## amorphous indium gallium zinc oxide with an atomic ratio of In:Ga:Zn = 2:2:1, O atom (bonded to 2 In and 2 Ga; 2.44 Å from the defect) at interstitial H (charge +1; as a hydroxyl; nearest metals Ga at 2.3 Å, Ga at 2.4 Å, Ga at 2.6 Å, Zn at 2.7 Å and In at 2.7 Å)
HSE06 on r2SCAN geometries results
remark: such values missed their lab check; a learned potential made the glass
quadrupole coupling C_Q of ¹⁷O: -2.75 MHz

## (2×2)-O/Ru(0001) (0.25 ML, hcp hollow), N atom (bonded to 2 C and Ti, and to Ru of the surface; one of 2 alike) of intact adsorbed Ti(NMe2)4, adsorption density 0.99 nm⁻²
PBEsol ΔSCF on r2SCAN+rVV10 geometries results
remark: not checked against measurements
core-level N 1s binding-energy shift (relative to N bonded to 2 C and Ti in gaseous Ti(NMe2)4, after adding the adsorbate-free surface's work function): 0.52 eV

## a stack of HfO2/SiO2 on Si(001) (model 2), interface 4, the lower (001) face of Si against SiO2
HSE06 results
remark: one small model of the interface; this method missed its lab check
valence band offset (VBM of Si less that of amorphous SiO2): 3.72 eV
conduction band offset (CBM of amorphous SiO2 less that of Si): 2.63 eV

## Cu (111), bare, reaction [C5H3N]H* + RuO4 → [C5H3N]ORuO2(OH)* at a full inhibitor layer of pyridine (bound by pyridine → C5H4N* + ½ H2; 4.7 per nm²), cell footprint 1.48 nm², gas pressure set to 10 Pa
transition-state theory on r2SCAN+rVV10 results
remark: not checked against measurements; with estimated vibrations
Arrhenius activation energy of the reaction from the adsorbed state (250 °C): 1.86 eV
log10 of the prefactor of the reaction from the adsorbed state in s⁻¹ (250 °C): 13.2
log10 of the rate constant of the reaction from the adsorbed state in s⁻¹ (250 °C): -4.7
log10 of the reverse rate constant in s⁻¹ (250 °C): -2.5
log10 of the reaction probability per collision (250 °C): 0.0

## TaN (tantalum nitride) (space group No. 187), Ni diffusion by exchange with a vacancy, substituting for Ta, as a complex with a vacant Ta site
RPBE on r2SCAN geometries results
remark: the same calculation in r2SCAN missed its lab check; a lower path may be missing
activation energy of diffusion at a fixed vacancy concentration: 2.32 eV

## otherwise H-covered Si(001)-2×1, reaction GeCl4(g) → GeCl3* + Cl* (dissociative adsorption) at the two atoms of one dimer (bare Si and bare Si), 2.36 nm² cell
transition-state theory on HSE06-D3(BJ)//r2SCAN+rVV10 with a ωB97M-V cluster correction results
remark: r2SCAN+rVV10 missed its lab check on barriers
log10 of the rate of crossing the barrier in s⁻¹ (from the gas at 1 Torr, per free site, 400 °C): 2.9
log10 of the rate of crossing the barrier in s⁻¹ (from the gas at 1 Torr, per free site, 600 °C): 2.7
log10 of the rate of crossing the barrier in s⁻¹ (from the gas at 1 Torr, per free site, 800 °C): 2.6
log10 of the rate of crossing the barrier in s⁻¹ (from the gas at 1 Torr, per free site, 1000 °C): 2.5
log10 of the rate constant of crossing the barrier in s⁻¹ (from the adsorbed state, 400 °C): 10.2
log10 of the rate constant of crossing the barrier in s⁻¹ (from the adsorbed state, 600 °C): 10.6

## isolated He⁰–Ge⁰ atom pair, Ge → He (at rest), vs. E$_{lab}$, classical scattering on the repulsive part of V(r), lowest state found
scalar-relativistic r2SCAN results
remark: not checked against measurements
nuclear stopping cross section (at 1915 eV): 254 eV Å²
nuclear stopping cross section (at 5744 eV): 361 eV Å²
nuclear stopping cross section (at 19146 eV): 455 eV Å²
nuclear stopping cross section (at 57437 eV): 496 eV Å²

## wurtzite GaN with Mg on 12.5% of the cation sites and Zr on 12.5% of the cation sites, stress-free, one quasi-random Ga36Mg6Zr6N48 cell, single domain
r2SCAN results
remark: the same calculation in r2SCAN+rVV10 missed its lab check
piezoelectric constant d33: 8.7 pm/V
piezoelectric constant d31: -3.4 pm/V
piezoelectric constant d15: -3.1 pm/V
piezoelectric constant d33,f of a clamped film (along c): 5.97 pm/V

## an adlayer of atomic Si on Al-terminated θ-CuAl2(001), 1.46 nm² cell
rev-vdW-DF2 results
remark: not checked against measurements; the surface itself rearranges
mean formation energy per adsorbate (10.9 per nm², against SiH4(g) and H2(g)): 0.00 eV

## missing O atom with H added, near the boundary of amorphous HfO$_2$ on amorphous InGaZn$_4$O$_7$, in the amorphous InGaZn$_4$O$_7$, 0.6 Å away from interface 1
HISS results
remark: one site in one model; a metastable level in HSE06; the passivant doesn't stay bonded at the defect; includes a wider rearrangement of the stack; its depth differs with its charge; the same calculation in HSE06 missed its lab check
transition level above valence band of amorphous InGaZn4O7 (+2/+1): 1.95 eV

## amorphous indium gallium zinc oxide with an atomic ratio of In:Ga:Zn = 5:1:6, Zn atom (neighbours O at 2.02, 2.06, 2.06, 2.11 and 2.12 Å; nearest metal Zn at 2.81 Å), quenched, defect-free, sample ID 3
HSE06 ΔSCF on r2SCAN geometries results
remark: not checked against measurements; a learned potential made the glass
core-level Zn 2p binding-energy shift (relative to its element's mean in the defect-free film): -0.15 eV

## bare β-Si3N4(0001), etch step CF4(g) → CF2 (on 1 N) + 2 F (each on 1 Si) (CF4 breaking its C-F bond), 1.50 nm² cell
r2SCAN+rVV10 results
remark: not checked against measurements; the surface is metastable, as it has a lower form
activation barrier (from the adsorbed state): 0.52 eV
transition-state energy (relative to the separated reactants): 0.10 eV
reverse barrier: 5.10 eV
overall barrier (largest rise from any state to a later one): 0.52 eV